Calculated properties

Within r²SCAN, intermetallic NbCr4Al [F-43m] is found to have an incompressibility of 223 GPa. Within r²SCAN, β-FeSi2 is found to have an incompressibility of 197 GPa. Experimentally, FeSi2 (Cmce) has a bulk modulus of 243.5 GPa. Within r²SCAN+U, BaCoRuO6 (barium cobalt ruthenium oxide) [P312] is found to have an incompressibility of 101 GPa. Within r²SCAN, HfGe2 (hafnium germanide) [Fddd] is found to have an incompressibility of 123 GPa. PdCu3Zn4 [I4/mmm] was studied in r²SCAN, where its incompressibility equals 140 GPa. Within r²SCAN+rVV10, C12H22BN [P2_1] is found to have an incompressibility of 12 GPa. NiAl3 [Pnma] was studied in r²SCAN, where its incompressibility equals 126 GPa. Within r²SCAN, intermetallic Pt2AuGa [P4/mmm] is found to have an incompressibility of 199 GPa. Within r²SCAN, intermetallic MnPd2Au6 [C2/m] is found to have an incompressibility of 154 GPa. Within r²SCAN, Sr3Pt4Ge2 (strontium platinum germanide) [C2/m] is found to have an incompressibility of 70 GPa. Within r²SCAN, ErCo3B2 [P6/mmm] is found to have an incompressibility of 216 GPa. intermetallic Sc4CoRh2 [R-3m] was studied in r²SCAN, where its incompressibility equals 102 GPa. intermetallic FeIr4ZnGa2 [P4/mmm] was studied in r²SCAN, where its incompressibility equals 250 GPa. C9H10NO12Tb [P-1] was studied in r²SCAN+rVV10, where its incompressibility equals 29 GPa. Within r²SCAN+U, Fe2V4O13 (iron vanadium oxide) [P2_1/c] is found to have an incompressibility of 43 GPa. C14H18Ag2I4N2 [P-1] was studied in r²SCAN+rVV10, where its incompressibility equals 13 GPa. intermetallic Zr6PdGa [Pm-3] was studied in r²SCAN, where its incompressibility equals 108 GPa. Al2 Co1 Fe2 Hf2 Rh1 [P-4m2] was studied in r²SCAN, where its incompressibility equals 196 GPa. SrAu6Ge2 (strontium gold germanide) [P4/mmm] was studied in r²SCAN, where its incompressibility equals 96 GPa. Br3 La6 Si7 [Pmmn] was studied in r²SCAN, where its incompressibility equals 60 GPa. BaSbO(BO3) [Pnma] was studied in r²SCAN, where its incompressibility equals 54 GPa. Ir2SnSb (iridium tin antimonide) [Pmc2_1] was studied in r²SCAN, where its incompressibility equals 148 GPa. Within r²SCAN, intermetallic Zr3FeRh2 [P4/mmm] is found to have an incompressibility of 153 GPa. Within r²SCAN, B8 Ge2 Y5 [P4/mbm] is found to have an incompressibility of 127 GPa.